First-principles data

amorphous Si3N4, surface groups: 4.3 NH2/nm² + 4.3 NH/nm², reaction N-H* + Ru(tmm)(CO)3 → N-Ru(CO)3(tmm·H)* (Ru(tmm)(CO)3 = tricarbonyl(trimethylenemethane)ruthenium) at a full inhibitor layer of butanal (bound by butanal → C4H8O*; 0.9 per nm²), cell footprint 1.16 nm², gas pressure set to 10 Pa | transition-state theory on HSE06-D3(BJ)//r²SCAN+rVV10 (remark: not checked against measurements; from a constrained structure, not a true saddle; its edge-sharing tetrahedra may be unusually reactive; one patch of a glass that a learned potential made; the slab has a lower form; the true top may be higher; with estimated vibrations) | Arrhenius E_a of the reaction from the adsorbed state at 250 °C: 0.98 eV | log10(k/s⁻¹) from the adsorbed state at 250 °C: 3.7 | log10 of the backward rate constant (s⁻¹) at 250 °C: 7.2 | lg(r_f / s⁻¹) per site, reverse reaction excluded, T = 250 °C: -2.9
bare Cu(111), reaction [C2H3O2]* + Ru(dmbd)(CO)3 → [C2H3O2]Ru(dmbd)(CO)2* + CO (Ru(dmbd)(CO)3 = tricarbonyl(2,3-dimethylbutadiene)ruthenium) at a full inhibitor layer of acetic acid (bound by AcOH → C2H3O2* + ½ H2; 6.7 per nm²), less one molecule per cell,, 1.48 nm² cell, gas at 10 Pa | transition-state theory on rev-vdW-DF2//r²SCAN+rVV10 (remark: not checked against measurements; an unconfirmed saddle; with estimated vibrations) | Arrhenius E_a of the reaction from the adsorbed state at 250 °C: 2.04 eV | log10(k/s⁻¹) from the adsorbed state at 250 °C: -8.6 | log10 of the backward rate constant (s⁻¹) at 250 °C: 7.4 | log10 of the reaction probability at 250 °C: -23.4
bare Mo(110), reaction Hf(NMe2)4 → C8H23HfN4* + H* (by C-H scission; Hf(NMe2)4 = tetrakis(dimethylamido)hafnium) at a full inhibitor layer of trimethoxy(propyl)silane (bound by Si(nPr)(OMe)3 → SiC5H13O2* + CH2O* + ½ H2; 2.0 per nm²), less one molecule per cell,, 1.54 nm² cell, gas at 10 Pa | transition-state theory on rev-vdW-DF2//r²SCAN+rVV10 (remark: not checked against measurements; with estimated vibrations) | Arrhenius E_a of the reaction from the adsorbed state at 250 °C: 0.28 eV | log10(k/s⁻¹) from the adsorbed state at 250 °C: 10.4 | log10 of the backward rate constant (s⁻¹) at 250 °C: 2.9 | log10 of the reaction probability at 250 °C: -6.1
a-Al2O3 slab with 7.2 surface OH per nm², reaction [C8H17S]* + MoO2Cl2 → Cl* + [C8H17S]MoO2Cl at a full inhibitor layer of 1-octanethiol (bound by OctSH + OH* → C8H17S* + H2O; 4.5 per nm²), cell footprint 1.11 nm², gas pressure set to 10 Pa | transition-state theory on optB88-vdW//r²SCAN+rVV10 (remark: not checked against measurements; from a constrained structure, not a true saddle; one patch of a glass that a learned potential made; the slab has a lower form; the top may be a constrained point on the way into the layer; with estimated vibrations) | Arrhenius E_a of the reaction from the adsorbed state at 400 °C: 0.40 eV | log10(k/s⁻¹) from the adsorbed state at 400 °C: 9.2 | log10 of the backward rate constant (s⁻¹) at 400 °C: 6.9 | log10 of the reaction probability at 400 °C: -4.5
bare W(110), reaction Hf(NMe2)4 → C8H23HfN4* + H* (by C-H scission; Hf(NMe2)4 = tetrakis(dimethylamido)hafnium) at a full inhibitor layer of acetylacetone (enol) (bound by Hacac → C5H7O2* + ½ H2; 2.7 per nm²), 1.48 nm² cell, gas at 10 Pa | transition-state theory on r²SCAN+rVV10 (remark: not checked against measurements; an unconfirmed saddle; with estimated vibrations) | Arrhenius E_a of the reaction from the adsorbed state at 250 °C: 1.58 eV | log10 of the first-order pre-exponential factor for reaction of the adsorbed species in s⁻¹ at 250 °C: 8.5 | log10(k/s⁻¹) from the adsorbed state at 250 °C: -6.7 | log10 of the reaction probability at 250 °C: -19.3
bare TiN(100), reaction [C2H3O2]* + TiCl4 → Cl* + [C2H3O2]TiCl3* at a full inhibitor layer of acetic acid (bound by AcOH → C2H3O2* + ½ H2; 5.6 per nm²), 1.78 nm² cell, gas at 10 Pa | transition-state theory on optB88-vdW//r²SCAN+rVV10 (remark: not checked against measurements; an unconfirmed saddle; the adsorbed precursor is ionized, so this holds only at about one per cell; with estimated vibrations) | Arrhenius E_a of the reaction from the adsorbed state at 250 °C: 0.53 eV | log10(k/s⁻¹) from the adsorbed state at 250 °C: 6.0 | lg(r_f / s⁻¹) per site, reverse reaction excluded, T = 250 °C: 0.2
bare Ru(0001), reaction RuCp2 → C10H9Ru* + H* (by C-H scission; RuCp2 = bis(cyclopentadienyl)ruthenium) at a full inhibitor layer of acetylacetone (enol) (bound by Hacac → C5H7O2* + ½ H2; 2.5 per nm²), less one molecule per cell,, 1.57 nm² cell, gas at 10 Pa | transition-state theory on r²SCAN+rVV10 (remark: not checked against measurements; with estimated vibrations) | Arrhenius E_a of the reaction from the adsorbed state at 250 °C: 0.15 eV | log10 of the first-order pre-exponential factor for reaction of the adsorbed species in s⁻¹ at 250 °C: 12.1 | log10(k/s⁻¹) from the adsorbed state at 250 °C: 10.7 | log10 of the backward rate constant (s⁻¹) at 250 °C: 9.7 | log10 of the reaction probability at 250 °C: 0.0
methylated amorphous SiO2 with 2.8 Si-CH3/nm² and 1.4 OH/nm² (model of SiOCH), reaction O-H* + Ru(tmm)(CO)3 → O-Ru(CO)3(tmm·H)* (Ru(tmm)(CO)3 = tricarbonyl(trimethylenemethane)ruthenium) at a full inhibitor layer of pivalic acid (bound by tBuCOOH + OH* → C5H9O2* + H2O; 0.7 per nm²), cell footprint 1.45 nm², gas pressure set to 10 Pa | transition-state theory on ωB97M-V//r²SCAN+rVV10 (remark: not checked against measurements; one patch of a glass that a learned potential made; the slab may have a lower form; with estimated vibrations) | Arrhenius E_a of the reaction from the adsorbed state at 250 °C: 1.63 eV | log10(k/s⁻¹) from the adsorbed state at 250 °C: -2.6 | log10 of the backward rate constant (s⁻¹) at 250 °C: 1.1 | lg(r_f / s⁻¹) per site, reverse reaction excluded, T = 250 °C: -11.5
amorphous Si2N2O (1.7 NH2/nm², 3.4 OH/nm², 3.4 NH/nm²), reaction N-H* + Ru(EtCp)2 → N-Ru(EtCp)* + EtCpH (Ru(EtCp)2 = bis(ethylcyclopentadienyl)ruthenium), cell footprint 1.18 nm², gas pressure set to 10 Pa | transition-state theory on ωB97M-V//r²SCAN+rVV10 (remark: r2SCAN+rVV10 missed its lab check on sticking probabilities; its edge-sharing tetrahedra may be unusually reactive; one patch of a glass that a learned potential made; the slab has a lower form; with estimated vibrations) | Arrhenius E_a of the reaction from the adsorbed state at 250 °C: 2.50 eV | log10(k/s⁻¹) from the adsorbed state at 250 °C: -12.1 | log10 of the backward rate constant (s⁻¹) at 250 °C: 7.2 | log10 of the reaction probability at 250 °C: -20.6
clean (111) facet of Pt, reaction MoO2Br2 → MoO2Br* + Br*, cell footprint 1.07 nm², gas pressure set to 10 Pa | transition-state theory on rev-vdW-DF2//r²SCAN+rVV10 (remark: this method missed its lab check on sticking probabilities; its electronic state is in doubt; the adsorbed molecule has a nearly broken bond) | Arrhenius E_a of the reaction from the adsorbed state at 250 °C: 0.78 eV | log10(k/s⁻¹) from the adsorbed state at 250 °C: 5.2 | lg(r_f / s⁻¹) per site, reverse reaction excluded, T = 250 °C: 4.1
a-HfO2 slab with 6.7 surface OH per nm², reaction [C6H5S]* + HfCl4 → Cl* + [C6H5S]HfCl3 at a full inhibitor layer of benzenethiol (bound by PhSH + OH* → C6H5S* + H2O; 4.2 per nm²), cell footprint 1.19 nm², gas pressure set to 10 Pa | transition-state theory on rev-vdW-DF2//r²SCAN+rVV10 (remark: not checked against measurements; one patch of a glass that a learned potential made; other bonds change too; with estimated vibrations) | Arrhenius E_a of the reaction from the adsorbed state at 250 °C: 0.67 eV | log10(k/s⁻¹) from the adsorbed state at 250 °C: 6.7 | log10 of the reaction probability at 250 °C: -9.5
Cu2O(100) with 5.6 bridging OH/nm² (model of native copper oxide), reaction O-H* + MoCl5 → O-MoCl4* + HCl at a full inhibitor layer of acetylacetone (enol) (bound by Hacac + OH* → C5H7O2* + H2O; 2.8 per nm²), less one molecule per cell,, cell footprint 1.43 nm², gas pressure set to 10 Pa | transition-state theory on rev-vdW-DF2//r²SCAN+rVV10 (remark: not checked against measurements; an unconfirmed saddle; with estimated vibrations) | Arrhenius E_a of the reaction from the adsorbed state at 400 °C: 0.90 eV | log10(k/s⁻¹) from the adsorbed state at 400 °C: 6.5 | log10 of the reaction probability at 400 °C: 0.0
hydroxylated monoclinic ZrO2(-111), with 4.5 bridging OH per nm², reaction C4H9O2* + H2O → C4H10O2 + OH* at a full inhibitor layer of butanal (bound by butanal + H* → C4H9O*; 3.0 per nm²), 1.33 nm² cell, gas at 10 Pa | transition-state theory on r²SCAN+rVV10 (remark: this method missed its lab check on layers' densities and losses; a higher saddle may lie on the way) | Arrhenius E_a of the reaction from the adsorbed state at 250 °C: 1.25 eV | log10 of the first-order pre-exponential factor for reaction of the adsorbed species in s⁻¹ at 250 °C: 12.4 | log10(k/s⁻¹) from the adsorbed state at 250 °C: 0.4 | log10 of the backward rate constant (s⁻¹) at 250 °C: 11.3 | log10 of the reaction probability at 250 °C: -11.2